Simulation summary

* C2/m Ga2O3(100) on Pm-3m RbAu(110): r²SCAN+rVV10 work of separation 0.80 J/m², shortest distance across 2.64 Å, interface dipole 1.77 eV
* TiAl/SiGe(001) Schottky junction: r²SCAN with HSE06 band edges (remark: this method failed its lab check) electron barrier 0.49 eV, hole barrier 0.54 eV
* ZnSnAs₂(110) with a ZnGeAs₂(110) overlayer: r²SCAN+rVV10 (remark: not checked against measurements) valence offset (film less substrate) 0.01 eV, conduction offset (film less substrate) 0.33 eV
* TiGe₂(111)/CuGaO₂(011̄2) stack: r²SCAN+rVV10 with HSE06 band edges (remark: this method failed a lab check: a barrier's change between two metals on one substrate) electron barrier 0.86 eV, hole barrier 1.58 eV
* ZrSi₂(010)/Si(001) interface with As substituted for Si, areal density 1.69 × 10¹⁴ cm⁻²: HSE (remark: the contact is strongly strained; an idealized interface; the same calculation in r2SCAN failed its lab check) segregation energy (from the interior of Si) -0.77 eV, segregation energy (from the interior of ZrSi2) 0.14 eV, partition energy (inside ZrSi2 less inside Si) -0.91 eV
* AuSn(0001)/Xe(111) stack: r²SCAN+rVV10 with HSE06 band edges (remark: this method failed a lab check: a barrier's change between two metals on one substrate) electron barrier 3.24 eV, hole barrier 3.73 eV
* Hf₀.₈Sm₀.₂O₁.₉/GaN gate stack: r²SCAN with hybrid band edges (remark: a learned potential made the glass; this method failed a lab check: barrier for electrons; 4f levels left out) electron barrier 1.78 eV
* Ti₃Au/CdTe(001) Schottky junction: r²SCAN interface energy 0.55 J/m²